Computed values

compound  system  functional  remark  ΔE_rxn for the ligand-uptake step [eV]
uncovered monoclinic HfO2 (-111)  reaction Hf(dmae)2* + Hdmae(g) → Hf(dmae)3* + H* (on O) (dmae = 2-dimethylaminoethoxide) at a top Hf atom (originally bonded to 6 O), 1.31 nm² cell  HSE06-D3(BJ)//r²SCAN+rVV10  not checked against measurements; a state may be metastable; crowded by its periodic images  -0.98